Simulation summary

Q: What does r2SCAN+rVV10 give for a (210) slab of orthorhombic LiCaAs in Pnma?
A: The ionization energy is 4.29 eV.

Q: What does Boltzmann equation in the hybrid HSE06 give for monoclinic ZnNiSi2O6 in C2/c?
A: The share of the lattice thermal conductivity that is tunnelling between modes at 300 K by the Boltzmann equation in HSE06 is 8.72 % and the mean width of the phonons, as a share of their frequency, in HSE06 at 300 K is 2.1 %.